Simulation summary

HSE06 gives Hf2CN (I41/amd) an electronic DOS in a window of about ±0.4 eV centered on the Fermi energy of 0.181 states/eV per atom.

rev-vdW-DF2 predicts that the trigonal ordered In0.75Ga0.25As(11-20) surface (P3m1, No. 156) (thickness t = 10.5 Å) has an ionisation energy of 5.10 eV.